First-principles data

Co on Al's site in Al7BN8 (Cm) (an ordered alloy, on the 4b site with 4 N neighbours at a mean 1.90 Å) was studied in DD-RSH-CAM, where its closest cobalt–nitrogen distance, charge state -1 equals 1.99 Å, its Co dopant offset from the lattice site at q = -1 equals 0.03 Å, its closest cobalt–nitrogen distance, charge state -2 equals 2.06 Å and its Co dopant offset from the lattice site at q = -2 equals 0.22 Å.